{"compound": "Cs3Ag2Cl3Br2(100) slab", "space_group": "I4/mmm, No. 139", "system": "10.2 Å thick layer", "method": "PET-OMAD-S (machine-learned potential)", "surface energy [J/m²]": 0.13}
{"compound": "IrSbP(010) slab", "space_group": "P21/c, No. 14", "system": "12.3 Å thick layer", "method": "HSE06 hybrid DFT", "calculated band gap [eV]": 0.51}
{"compound": "LaRuCoB2(100) slab", "space_group": "I-4m2, No. 119", "system": "7.5 Å thick layer", "method": "HISS+SOC", "calculated band gap [eV]": 0.00}
{"compound": "Fe2PVO7", "system": "(010) film, about 8 Å thick ({11-20} on the underlying hexagonal axes)", "method": "r2SCAN meta-GGA", "ionization potential [eV]": 5.21}
{"compound": "Ti13Ni2(010) slab", "space_group": "P-1, No. 2", "system": "12.8 Å thick layer", "method": "PET-OMat-S (machine-learned potential)", "surface energy [J/m²]": 1.90}
{"compound": "Ga5AlN4As2", "space_group": "Cm", "system": "neutral Ga vacancy (site 5 of 5), 36-atom cell, from the pure elements", "method": "HSE06 hybrid DFT", "remark": "doubtful: it includes the strain energy of another functional's geometry", "defect formation energy [eV]": 3.62}
{"compound": "Sc2C3N6", "space_group": "R32, No. 155", "method": "PET-OMAD-S (machine-learned potential)", "energy of formation [eV per atom]": -0.77}
{"compound": "SrPuO4", "space_group": "R-3m, No. 166", "system": "P dopant on an O site (4-fold site), 1/16 substitution", "method": "DFT (PBEsol)", "lattice constant a [Å]": 3.908, "lattice constant c [Å]": 19.03, "mean distance from the doped site to its nearest neighbour [Å]": 2.317, "change in volume per atom [%]": 5.552}
{"compound": "Y3Ru2Zn", "space_group": "P4/mmm", "system": "(110) surface, 7.2 Å film", "method": "r2SCAN+SOC", "work function [eV]": 3.73}
{"compound": "Sc2TiB6", "space_group": "P6/mmm", "system": "(10-10) surface, 18.5 Å film", "method": "DFT (PBEsol)", "density of states within about 0.2 eV of the Fermi level [states/eV per atom]": 0.313}
{"compound": "Pb2AsI", "space_group": "R3m, No. 160", "system": "neutral Pb-site vacancy (6-fold site), supercell size: 28 atoms, reference: pure elements", "method": "MACE-MPA-0 (machine-learned potential)", "defect formation energy [eV]": 0.94}
{"compound": "Hf2NbSnS8", "space_group": "P2/m, No. 10", "method": "TM", "density of states within about 0.4 eV of the Fermi level [states/eV per atom]": 0.275}
{"compound": "BiTeS", "space_group": "C2/m", "system": "(010) surface, 4.3 Å film", "method": "HSE06 hybrid DFT", "ionization potential [eV]": 4.73}
{"compound": "La4RhPd", "space_group": "P4/mcc", "method": "HSE06 hybrid DFT", "density of states within about 0.4 eV of the Fermi level [states/eV per atom]": 0.921}
{"compound": "NaCl-type YbP", "method": "r2SCAN meta-GGA", "remark": "doubtful", "density of states within about 0.4 eV of the Fermi level [states/eV per atom]": 4.861}
{"compound": "BaSrCa2Zn2N4", "space_group": "Amm2", "method": "DFT (PBEsol)", "energy of formation [eV per atom]": -0.61}
{"compound": "Cs2ZrO3", "space_group": "Cmcm, No. 63", "system": "Sc dopant on a Zr site, 1/6 substitution", "method": "HSE06 hybrid DFT", "substitution energy [eV]": 3.00}
{"compound": "CsPSSe2", "space_group": "Immm", "system": "(110) surface, 17.0 Å film", "method": "HSE06 hybrid DFT", "surface energy [J/m²]": 0.06}
{"compound": "Nb4NiAs", "space_group": "P4/mcc, No. 124", "method": "HSE06 hybrid DFT", "density of states within about 0.4 eV of the Fermi level [states/eV per atom]": 0.575}
{"compound": "Cu2GeS2Se", "space_group": "Imm2", "system": "Sb substituting for Ge, 1 in 5", "method": "r2SCAN meta-GGA", "lattice constant a [Å]": 3.923, "lattice constant b [Å]": 11.29, "lattice constant c [Å]": 5.362, "mean distance from the doped site to its 4 nearest neighbours [Å]": 2.614, "change in volume per atom [%]": 2.367}
{"compound": "Cs2SnCl2At2", "space_group": "I4/mmm, No. 139", "system": "Ga dopant on a Sn site, 1/5 substitution", "method": "r2SCAN+D3(BJ)", "remark": "doubtful", "net spin moment of the cell [μB]": 0.500, "largest spin moment on one atom [μB]": 0.145}
{"compound": "FeCo3Ni8", "space_group": "P-31m, No. 162", "method": "HSE06 hybrid DFT", "remark": "doubtful: it includes the strain energy of another functional's geometry", "energy of formation [eV per atom]": -0.07}
{"compound": "HfTi2GeO8", "space_group": "Immm", "system": "(010) surface, 9.7 Å film", "method": "HSE06 hybrid DFT", "ionization potential [eV]": 8.36}
{"compound": "MgScAu4Al2", "space_group": "R-3m", "system": "neutral Au-on-Al antisite, 32-atom cell, from the pure elements", "method": "r2SCAN meta-GGA", "defect formation energy [eV]": 0.12}